PBEsol gives Sc2InAlN4 [R-3m] (+2% uniaxial strain along [0001], other dimensions held) an avg. NN distance rNN of 2.203 Å, a shortest Sc nearest-neighbour distance of 2.221 Å and a distance from scandium to the furthest atom in its first coordination sphere of 2.245 Å. PBEsol gives Pt3NiGeSi3 [Pm] (+0.75% shear strain between [001] and [010]) an avg. NN distance rNN of 2.377 Å, a shortest Pt nearest-neighbour distance of 2.345 Å and a distance from platinum to the furthest atom in its first coordination sphere of 2.947 Å. r²SCAN predicts that skutterudite CoAs3 ([001], [110] shear strain component = +3%) has an avg. NN distance rNN of 2.319 Å, a shortest As nearest-neighbour distance of 2.311 Å and a distance from arsenic to the furthest atom in its first coordination sphere of 2.598 Å. PBE+D3(BJ) gives ZrSnSe4 [P2/m] (+3% biaxial strain in the (100) plane, other dimensions held) an avg. NN distance rNN of 2.725 Å, a shortest Se nearest-neighbour distance of 2.708 Å and a distance from selenium to the furthest atom in its first coordination sphere of 2.832 Å. PBE+D3(BJ) gives AlVAs2I2 [Cm] (-4.5% uniaxial strain along [010], other dimensions held) an avg. NN distance rNN of 2.560 Å, a shortest As nearest-neighbour distance of 2.438 Å and a distance from arsenic to the furthest atom in its first coordination sphere of 2.579 Å. PBE predicts that orthorhombic ReCoP [Pnma] ([010], [100] shear strain component = +2.25%) has an avg. NN distance rNN of 2.222 Å, a shortest P nearest-neighbour distance of 2.165 Å and a distance from phosphorus to the furthest atom in its first coordination sphere of 2.690 Å. PBE gives Cd2Hg2SeTe3 [Cm] (+3.38% shear strain between [100] and [010]) an avg. NN distance rNN of 2.791 Å, a shortest Hg nearest-neighbour distance of 2.770 Å and a distance from mercury to the furthest atom in its first coordination sphere of 2.870 Å. PBE+D3(BJ) gives orthorhombic Al2Se2ClBr [Pmm2] (ε_biax = +2.4% in the (001) plane, all other strains zero) an avg. NN distance rNN of 2.481 Å, a shortest Al nearest-neighbour distance of 2.413 Å and a distance from aluminum to the furthest atom in its first coordination sphere of 2.654 Å. PBE predicts that Al4AsSb3 [P-4m2] (on the lattice of Ga4AsSb3) has an avg. NN distance rNN of 2.629 Å and an average distance from the Al site to its 4 nearest neighbors of 2.645 Å. PBE gives cubic Mg3ZnS4 [Pm-3m] (in the Mg3ZnSe4 lattice) an avg. NN distance rNN of 2.737 Å and an average distance from the S site to its 6 nearest neighbors of 2.737 Å. PBE predicts that MoW [Cmmm] (on the lattice of TiW) has an avg. NN distance rNN of 2.747 Å and an average distance from the Mo site to its 8 nearest neighbors of 2.760 Å. PBE+D3(BJ) predicts that monoclinic Ga2TeSe [Cm] ([100], [010] shear strain component = +3%) has an avg. NN distance rNN of 2.532 Å, a shortest Te nearest-neighbour distance of 2.671 Å and a distance from tellurium to the furthest atom in its first coordination sphere of 2.714 Å. PBE predicts that hexagonal TiWCP [P-6m2] ([0001] axis strained by +1%, remaining dimensions unchanged) has an avg. NN distance rNN of 2.258 Å, a shortest C nearest-neighbour distance of 2.165 Å and a distance from carbon to the furthest atom in its first coordination sphere of 2.171 Å. PBEsol predicts that Ca3MnO4 [C2/m] (+1% biaxial strain in the (010) plane, other dimensions held) has an avg. NN distance rNN of 2.322 Å, a shortest O nearest-neighbour distance of 2.291 Å and a distance from oxygen to the furthest atom in its first coordination sphere of 2.420 Å. PBE predicts that monoclinic Sn2HfGeN4 [Cm] ([100], [010] shear strain component = +3.6%) has an avg. NN distance rNN of 1.998 Å, a shortest Sn nearest-neighbour distance of 2.232 Å and a distance from tin to the furthest atom in its first coordination sphere of 2.306 Å. r²SCAN gives Ga5AlSb6 [P3m1] (+1.5% biaxial strain in the (11-20) plane, other dimensions held) an avg. NN distance rNN of 2.680 Å, a shortest Ga nearest-neighbour distance of 2.679 Å and a distance from gallium to the furthest atom in its first coordination sphere of 2.695 Å. r²SCAN predicts that Si4CSn3 [Pm] (+3% uniaxial strain along [010], other dimensions held) has an avg. NN distance rNN of 2.256 Å, a shortest Sn nearest-neighbour distance of 2.280 Å and a distance from tin to the furthest atom in its first coordination sphere of 2.778 Å. PBE predicts that Sn5S4Se [Immm] (on the lattice of Pb5S4Se) has an avg. NN distance rNN of 2.993 Å and an average distance from the Sn site to its 6 nearest neighbors of 3.025 Å. PBE+D3(BJ) predicts that VSnSe4 [P-3m1] (+3.6% shear strain between [1-100] and [0001]) has an avg. NN distance rNN of 2.610 Å, a shortest Se nearest-neighbour distance of 2.542 Å and a distance from selenium to the furthest atom in its first coordination sphere of 2.695 Å. r²SCAN gives epsilon-FeSi [P2_13] (ε_biax = +1.6% in the (001) plane, all other strains zero) an avg. NN distance rNN of 2.275 Å, a shortest Si nearest-neighbour distance of 2.275 Å and a distance from silicon to the furthest atom in its first coordination sphere of 2.775 Å. PBEsol gives orthorhombic Mo2PtNi [Pmmm] (in the Fe2PtNi lattice) an avg. NN distance rNN of 2.481 Å and an average distance from the Mo site to its 12 nearest neighbors of 2.589 Å. r²SCAN predicts that monoclinic Mg3Zn3Al4N8 [C2] ([010] axis strained by +3%, remaining dimensions unchanged) has an avg. NN distance rNN of 1.965 Å, a shortest Mg nearest-neighbour distance of 2.114 Å and a distance from magnesium to the furthest atom in its first coordination sphere of 2.348 Å. LDA gives tetragonal InAlSb2 [P-4m2] ([001], [110] shear strain component = +3%) an avg. NN distance rNN of 2.687 Å, a shortest In nearest-neighbour distance of 2.772 Å and a distance from indium to the furthest atom in its first coordination sphere of 2.789 Å. r²SCAN gives cubic Nb6PtAu [Pm-3] (ε_biax = -2.4% in the (001) plane, all other strains zero) an avg. NN distance rNN of 2.593 Å, a shortest Pt nearest-neighbour distance of 2.825 Å and a distance from platinum to the furthest atom in its first coordination sphere of 2.877 Å. PBEsol predicts that a 2D slab of Sc2SeTe2 has an avg. NN distance rNN of 2.809 Å, a distance between the outermost atomic planes of 6.619 Å, a length of lattice vector a of 3.950 Å and an average distance from the Sc site to its 6 nearest neighbors of 2.817 Å. PBEsol predicts that monoclinic Co3NiSi8 [C2/m] (ε_biax = +3% in the (100) plane, all other strains zero) has an avg. NN distance rNN of 2.326 Å, a shortest Co nearest-neighbour distance of 2.307 Å and a distance from cobalt to the furthest atom in its first coordination sphere of 2.361 Å. PBE predicts that LaAgO2 [P-6m2] (-4.5% biaxial strain in the (0001) plane, other dimensions held) has an avg. NN distance rNN of 2.317 Å, a shortest Ag nearest-neighbour distance of 2.317 Å and a distance from silver to the furthest atom in its first coordination sphere of 2.405 Å. PBEsol gives trigonal Ga3AlN4 [P3m1] ([0001], [1-100] shear strain component = +2.4%) an avg. NN distance rNN of 1.924 Å, a shortest Al nearest-neighbour distance of 1.895 Å and a distance from aluminum to the furthest atom in its first coordination sphere of 1.924 Å. r²SCAN predicts that beta-Fe2PO5 [I41/amd] (+1% uniaxial strain along [110], other dimensions held) has an avg. NN distance rNN of 1.729 Å, a shortest Fe nearest-neighbour distance of 2.059 Å and a distance from iron to the furthest atom in its first coordination sphere of 2.081 Å. PBE predicts that R-phase BiFeO3 (ε_biax = -2.25% in the (0001) plane, all other strains zero) has an avg. NN distance rNN of 2.015 Å, a shortest Fe nearest-neighbour distance of 1.937 Å and a distance from iron to the furthest atom in its first coordination sphere of 2.115 Å. PBE predicts that cubic Rb2WCl6 [Fm-3m] (in the Cs2WCl6 lattice) has an avg. NN distance rNN of 2.691 Å and an average distance from the Rb site to its 12 nearest neighbors of 3.737 Å. PBEsol predicts that a 2D slab of Al5Ga3Te4Se4 (under an in-plane biaxial strain of +1.6%) has an avg. NN distance rNN of 2.532 Å, a distance between the outermost atomic planes of 4.921 Å, a shortest Al nearest-neighbour distance of 2.489 Å and a distance from aluminum to the furthest atom in its first coordination sphere of 2.645 Å.